{"formula": "TaCs7As4", "sg": "Pmn2_1, No. 31", "xc": "r²SCAN+rVV10", "theoretical energy gap [eV]": 1.15}
{"formula": "SrSb2Se4", "sg": "Cmcm, No. 63", "xc": "HSE06", "theoretical energy gap [eV]": 0.46}
{"formula": "C18H20N4NiO6", "sg": "P-1", "xc": "r²SCAN+rVV10", "theoretical energy gap [eV]": 3.11}
{"formula": "MgLa2N2", "sg": "I4/mmm, No. 139", "xc": "HSE06", "theoretical energy gap [eV]": 0.00}
{"formula": "C2H9N2O5PTi", "sg": "P2_1/c, No. 14", "xc": "r²SCAN+U+rVV10", "theoretical energy gap [eV]": 3.88}
{"formula": "HfIn2Se3", "sg": "P2_1/m, No. 11", "xc": "HSE06", "theoretical energy gap [eV]": 0.17}
{"formula": "Y2AuSi", "sg": "P21/m", "xc": "r2SCAN", "theoretical energy gap [eV]": 0.00}
{"formula": "PuAg2LaO2Te2", "sg": "P4mm, No. 99", "xc": "HSE06", "theoretical energy gap [eV]": 2.19}
{"formula": "NbCrSe4", "sg": "P2/m, No. 10", "xc": "HSE06", "theoretical energy gap [eV]": 0.00}
{"formula": "VZr2Te6", "sg": "C2/m, No. 12", "xc": "HSE06", "theoretical energy gap [eV]": 0.00}
{"formula": "Al10PtBa3O20", "sg": "C2/m, No. 12", "xc": "HSE06", "theoretical energy gap [eV]": 4.63}
{"formula": "Ca3Au8Sn", "sg": "R3m", "xc": "HSE06", "theoretical energy gap [eV]": 0.00}
{"formula": "C6H8CaN2O8S2", "sg": "P-1, No. 2", "xc": "HSE06", "theoretical energy gap [eV]": 3.54}
{"formula": "AlNaSiO4", "sg": "Pca2_1, No. 29", "xc": "HSE06", "theoretical energy gap [eV]": 6.52}
{"formula": "LiCmF4", "sg": "I4_1/a, No. 88", "xc": "HSE06", "theoretical energy gap [eV]": 7.51}
{"formula": "Ga4RhSc5", "sg": "P4/mmm, No. 123", "xc": "r2SCAN", "theoretical energy gap [eV]": 0.00}
{"formula": "InCeSrBr6", "sg": "P-31c, No. 163", "xc": "HSE06", "theoretical energy gap [eV]": 3.90}
{"formula": "CaCuMg14O16", "sg": "P4/mmm", "xc": "r2SCAN", "theoretical energy gap [eV]": 0.13}
{"formula": "Ce2KS4", "sg": "Fd-3m, No. 227", "xc": "HSE06", "theoretical energy gap [eV]": 1.11}
{"formula": "Nb3IrS6", "sg": "P6_322, No. 182", "xc": "HSE06", "theoretical energy gap [eV]": 0.00}
{"formula": "GaTi3B4", "sg": "Pmmm, No. 47", "xc": "r2SCAN", "theoretical energy gap [eV]": 0.00}
{"formula": "Y2MnN3", "sg": "Immm", "xc": "HSE06", "theoretical energy gap [eV]": 1.12}
{"formula": "Ce2LiRb3O6", "sg": "C2/m, No. 12", "xc": "HSE06", "theoretical energy gap [eV]": 4.26}
{"formula": "SrBaOTe", "sg": "Cmcm, No. 63", "xc": "r²SCAN+rVV10", "theoretical energy gap [eV]": 2.55}
{"formula": "HgBiN", "sg": "P-1, No. 2", "xc": "HSE06", "theoretical energy gap [eV]": 0.00}
{"formula": "HgCs2BrCl3", "sg": "Immm, No. 71", "xc": "HSE06", "theoretical energy gap [eV]": 2.09}
{"formula": "PtPdSc", "sg": "P6_3/mmc, No. 194", "xc": "r2SCAN", "theoretical energy gap [eV]": 0.00}
{"formula": "LaScHfPt2", "sg": "I-4m2", "xc": "r2SCAN", "theoretical energy gap [eV]": 0.00}
{"formula": "InCo4O8", "sg": "C2/m, No. 12", "xc": "HSE06", "theoretical energy gap [eV]": 2.18}
{"formula": "TcKBr6Cl", "sg": "P1, No. 1", "xc": "HSE06", "theoretical energy gap [eV]": 2.30}
{"formula": "skutterudite Ge3Ir2S3", "xc": "HSE06", "theoretical energy gap [eV]": 1.59}
{"formula": "SrCo2P2O8", "sg": "P-1, No. 2", "xc": "HSE06", "theoretical energy gap [eV]": 4.50}